Compound & Symmetry & System & Theory & Lowest ω_opt(Γ) (< 0 if imaginary) [cm⁻¹] \\
\hline
TeS2 (tellurium disulfide) & R-3m, no. 166 & (0001) in-plane biaxial strain of -1% & rVV10 & 73.31 \\